First-principles data

Formula; Space group; System; Functional; Remark; Result
alpha-Bi2O5Se; Aem2, #39; paired O-on-Se and Se-on-O antisites, charge: 0; r²SCAN+rVV10; ends as another defect, in which an exchanged atom lies far from the site that it was given; swap energy ΔE_swap for two nearby atoms 6.04 eV
Sr3AlAs3; Cmce; interstitial As, in the growth that favours it most; r²SCAN+rVV10 with HSE06 band edges; -; formation energy in the -1 charge state with the Fermi level at the valence band maximum 2.89 eV
MgCdSe2; R3m; In on Cd's site; r²SCAN+rVV10 with HSE06 band edges; further charges may be stable; "unpaired-spin count for q = +1 0.00; unpaired-spin count for q = 0 1"
AgAsBa; P63/mmc, #194; substitutional selenium on the arsenic site (SeAs), under the most favorable growth conditions for the defect; r²SCAN+rVV10 with HSE06 band edges; -; "formation energy in the +1 charge state with the Fermi level at the valence band maximum 1.16 eV; formation energy in the 0 charge state with the Fermi level at the valence band maximum 1.85 eV"
stibnite S3Sb2; Pnma, #62; substitutional nitrogen on the sulfur site (NS), Wyckoff 4c, x = 0.38, y = 0.25, z = 0.56, in the chemical potential limit that most favors the defect; r²SCAN+rVV10 with HSE06 band edges; -; "formation energy in the +3 charge state with the Fermi level at the valence band maximum 1.41 eV; formation energy in the +2 charge state with the Fermi level at the valence band maximum 1.78 eV; formation energy in the -1 charge state with the Fermi level at the valence band maximum 3.22 eV"
diamond cubic Si; Fd-3m, #227; complex formed by substitutional platinum and hydrogen at an interstitial site (Pt_{Si}–H_{i}); r2SCAN meta-GGA; at or just beyond a band edge in HSE06; ε(−/2−) − Ev 1.00 eV
SrMg2As2; P-3m1; O on As's site; r²SCAN+rVV10 with HSE06 band edges; -; FWHM at 300 K of the luminescence from hole capture by a centre of charge 0 0.36 eV
V2O5; C2/m; Ni on V's site, in equilibrium with the phases into which the crystal would decompose; r²SCAN+rVV10 with HSE06 band edges; further charges may be stable; "formation energy in the +3 charge state with the Fermi level at the valence band maximum -0.67 eV; formation energy in the +2 charge state with the Fermi level at the valence band maximum -0.17 eV; formation energy in the +1 charge state with the Fermi level at the valence band maximum 1.83 eV; formation energy in the 0 charge state with the Fermi level at the valence band maximum 3.94 eV; formation energy in the -1 charge state with the Fermi level at the valence band maximum 5.74 eV; formation energy in the -2 charge state with the Fermi level at the valence band maximum 8.48 eV"